Simulation summary

orthorhombic LaIrSn₃ intermetallic (Pmn2₁, No. 31) / r²SCAN / mean interband ε2 from 800 to 2500 nm: 27
MgAg4Au4 (I4/mmm) / r²SCAN / mean interband ε2 from 800 to 2500 nm: 29
cubic MgNiIrAl intermetallic (F4̄3m, No. 216) / r²SCAN / mean interband ε2 from 800 to 2500 nm: 37
rhombohedral ScNi₃Al₉ intermetallic (R32, No. 155) / r²SCAN / mean interband ε2 from 800 to 2500 nm: 21
NiAs-type TiAs (P6₃/mmc, No. 194) / r²SCAN / mean interband ε2 from 800 to 2500 nm: 24
monoclinic Sr₄Rh₃C₅ (strontium rhodium carbide) (C2/m, No. 12) / r²SCAN / mean interband ε2 from 800 to 2500 nm: 14
orthorhombic LaPt₃B (lanthanum platinum boride) (Imma, No. 74) / r²SCAN / mean interband ε2 from 800 to 2500 nm: 36
monoclinic Ni₂CoSe₆ (nickel cobalt selenide) (C2/m, No. 12) / r²SCAN+rVV10 / mean interband ε2 from 800 to 2500 nm: 25
ThPt3Si (I4mm) / r²SCAN / mean interband ε2 from 800 to 2500 nm: 37
hexagonal Zr₅Sn₃P (zirconium tin phosphide) (P6₃/mcm, No. 193) / r²SCAN / mean interband ε2 from 800 to 2500 nm: 27
monoclinic ordered IrGe₀.₅Si₀.₅ (P2₁/m, No. 11) / r²SCAN / mean interband ε2 from 800 to 2500 nm: 12
VFeZn (P3m1) / r²SCAN / mean interband ε2 from 800 to 2500 nm: 36
tetragonal La₂Ir₄SnSi₃ (lanthanum iridium tin silicide) (P4̄m2, No. 115) / r²SCAN / mean interband ε2 from 800 to 2500 nm: 29
orthorhombic PaFeSi (protactinium iron silicide) (Cmcm, No. 63) / r²SCAN / mean interband ε2 from 800 to 2500 nm: 42
monoclinic LiAgBr₃ (lithium silver bromide) (Cc, No. 9) / r²SCAN+rVV10 / mean interband ε2 from 800 to 2500 nm: 7.2
ScTi3 (P63/mmc) / r²SCAN / mean interband ε2 from 800 to 2500 nm: 36
tetragonal Rh₅Ir₂Zn intermetallic (I4/mmm, No. 139) / r²SCAN / mean interband ε2 from 800 to 2500 nm: 112
tetragonal CrMn₂SnN (chromium manganese tin nitride) (P4/mmm, No. 123) / r²SCAN / mean interband ε2 from 800 to 2500 nm: 36
YRu2B2 (I4/mmm) / r²SCAN / mean interband ε2 from 800 to 2500 nm: 9.9
orthorhombic La₂Rh₂Sn intermetallic (Immm, No. 71) / r²SCAN / mean interband ε2 from 800 to 2500 nm: 28
hexagonal Ni₂TiSn intermetallic (P6₃/mmc, No. 194) / r²SCAN / mean interband ε2 from 800 to 2500 nm: 25
YCuSb2 (P4/nmm) / r²SCAN / mean interband ε2 from 800 to 2500 nm: 17
HfAsTe (Immm) / r²SCAN / mean interband ε2 from 800 to 2500 nm: 28
monoclinic TaAl intermetallic (P2₁/m, No. 11) / r²SCAN / mean interband ε2 from 800 to 2500 nm: 29